crystal, space group, system, method, result
B1 aluminium arsenide(001) surface, -, film 7.9 angstroms in thickness, LDA (VWN), average DOS within approximately ±0.2 eV of the Fermi level 0.546 states/eV per atom
WGeSi, -, "film with its surfaces parallel to the (110) planes, ≈9-Å-thick layer", rSCAN, average DOS within approximately ±0.2 eV of the Fermi level 0.547 states/eV per atom
Ti2GaAl, Pmmm, "(110) surface, 9.2 Å film", GGA-PBEsol, average DOS within approximately ±0.2 eV of the Fermi level 1.108 states/eV per atom
CoAl3, R-3m, -, DFT-LDA, average DOS within approximately ±0.2 eV of the Fermi level 0.547 states/eV per atom; ⟨vF⟩ 4.750 10⁵ m/s; spin polarization near the Fermi level -15.36 %; max. atomic spin moment ms 0.416 μ_B